Computed values

OH⁻-mediated Si–N bond breaking in the Si(NHSiH3)(OH)2-NHSiH3 cluster model of silicon nitride in water, extra explicit waters: 3, etchant: 1 M, mechanism: associative, path: alternative to the lowest found by r2SCAN-D4/SMD//B3LYP-D4 (remark: this method missed its lab check; ωB97M-V's Si-N barriers are far below those from measured etch rates) -> activation free energy at 25 °C (largest rise from the reactants or any earlier minimum) 64.8 kJ mol⁻¹
wet-etch step in which H3PO4 and H3O⁺ in water jointly break the Si-O bond of the SiO2 cluster model Si(OH)3-OSi(OH)3, associative mechanism, 3 additional explicit waters, preformed etchant complex at 1 mol/L by PBE0-D3(BJ)/SMD//B3LYP-D4 (remark: this method missed its lab check) -> activation free energy at 25 °C (largest rise from the reactants or any earlier minimum) 55.6 kJ mol⁻¹, base-10 logarithm of the per-bond Eyring rate in s⁻¹ at 25 °C and a pre-associated etchant concentration of 1 mol L⁻¹ 3.0
aqueous oxidation of the Si-Si bond of Si(BH3⁻)(SiH3)(OH)-SiH3 (a cluster model of silicon with boron) by HO2⁻, 3 additional explicit water molecules, 1 M etchant, stepwise oxidation by r2SCAN-D4/SMD//B3LYP-D4 (remark: this method missed its lab check; continuum solvation is poor at so high a charge) -> activation free energy at 25 °C (largest rise from the reactants or any earlier minimum) 33.7 kJ mol⁻¹, log10 of the pseudo-first-order Eyring rate constant per bond in s⁻¹ at 25 °C and 1 mol/L etchant 6.9
the aqueous cleavage of the Si-O bond of Si(OH)-O at a corner of the cube Si8O12, whose other corners bear H (a cluster model of SiO2) by HF, 3 further explicit waters, etchant at 1 mol/L, associative path by ωB97M-V/SMD//B3LYP-D4 (remark: this method missed its lab check) -> activation free energy at 25 °C (largest rise from the reactants or any earlier minimum) 59.9 kJ mol⁻¹, log10 of the pseudo-first-order Eyring rate constant per bond in s⁻¹ at 25 °C and 1 mol/L etchant 2.3, decimal logarithm of the second-order Eyring rate coefficient per bond in dm³ mol⁻¹ s⁻¹ at 25 °C and infinite dilution 2.3
the aqueous oxidation of the Si-Si bond of Si(SiH3)2(OH)-SiH3 (a cluster model of silicon) by H2O2, 3 further explicit waters, etchant at 1 mol/L, multistep oxidation by DLPNO-CCSD(T)/CBS//B3LYP-D4 plus ωB97M-V/SMD solvation (remark: this method missed its lab check) -> activation free energy at 25 °C (largest rise from the reactants or any earlier minimum) 109.2 kJ mol⁻¹, log10 of the pseudo-first-order Eyring rate constant per bond in s⁻¹ at 25 °C and 1 mol/L etchant -6.3
the aqueous cleavage of the Ge-O bond of GeH3-OH by H2O2 (keeping its O-O bond), 3 further explicit waters, etchant at 1 mol/L, an alternative to the lowest path found, associative path by ωB97M-V/C-PCM//B3LYP-D4 (remark: this method missed its lab check; rough, as a constrained structure stands in for a saddle) -> activation free energy at 25 °C (largest rise from the reactants or any earlier minimum) 94.6 kJ mol⁻¹
cleavage of the Si–O bond by aqueous HF2⁻ in the Si(OH)3-OSi(OH)3 cluster model of SiO2, extra explicit waters: 3, etchant: 1 M, mechanism: associative, path: alternative to the lowest found by r2SCAN-D4/SMD//B3LYP-D4 (remark: this method missed its lab check) -> activation free energy at 25 °C (largest rise from the reactants or any earlier minimum) 45.5 kJ mol⁻¹
Si–Si bond scission by OH⁻ in water for the silicon model cluster SiH(SiH3)(OH)–SiH3, microsolvated by 3 extra waters, 1 mol/L etchant, associative route by DLPNO-CCSD(T)/CBS//B3LYP-D4 plus ωB97M-V/SMD solvation (remark: this method missed its lab check) -> activation free energy at 25 °C (largest rise from the reactants or any earlier minimum) 58.4 kJ mol⁻¹, log10 of the pseudo-first-order Eyring rate constant per bond in s⁻¹ at 25 °C and 1 mol/L etchant 2.6
neutral hydrolysis of the Si–H bond of SiGe in aqueous media (cluster model: Si(GeH3)F2–H), in neat water with 3 additional explicit waters, associative route by PBE0-D3(BJ)/SMD//B3LYP-D4 (remark: this method missed its lab check) -> activation free energy at 25 °C (largest rise from the reactants or any earlier minimum) 56.5 kJ mol⁻¹, log10 of the per-bond transition state theory rate in s⁻¹ at 25 °C in pure H2O 2.9
Si-N cleavage reaction in the SiN_x wet etch by aqueous NH3 (model cluster Si(NH2)2(OH)-NHSiH3), extra explicit waters: 3, etchant: 1 M, mechanism: associative, path: alternative to the lowest found by ωB97M-V/SMD//B3LYP-D4 (remark: this method missed its lab check; ωB97M-V's Si-N barriers are far below those from measured etch rates) -> activation free energy at 25 °C (largest rise from the reactants or any earlier minimum) 96.0 kJ mol⁻¹
cleavage of the Al–N bond by aqueous OH⁻ in the Al(OH)2(H2O)-NHAl(OH)2(H2O) cluster model of AlN, hydrolytic pathway, 1 M etchant, 3 added explicit waters by PBE0-D3(BJ)/SMD//B3LYP-D4 (remark: this method missed its lab check; the metal has fewer neighbors than in many solids, so may react far more easily than its film; the metal may hold too few waters; ωB97M-V's barriers on metals are below measured ones; forms with a further bridge, which can be much lower, were left out) -> activation free energy at 25 °C (largest rise from the reactants or any earlier minimum) 52.2 kJ mol⁻¹, log10 of the pseudo-first-order Eyring rate constant per bond in s⁻¹ at 25 °C and 1 mol/L etchant 3.6
the aqueous oxidation of the Ge-Ge bond of Ge(GeH3)(OH)2-GeH3 (a cluster model of germanium) by Cl2, 3 further explicit waters, etchant at 1 mol/L, one-step oxidation by LC-ωPBE-D3(BJ)/SMD//B3LYP-D4 (remark: this method missed its lab check; ωB97M-V's barriers for Ge and SiGe are far above those from measured etch rates) -> activation free energy at 25 °C (largest rise from the reactants or any earlier minimum) 100.7 kJ mol⁻¹, log10 of the pseudo-first-order Eyring rate constant per bond in s⁻¹ at 25 °C and 1 mol/L etchant -4.8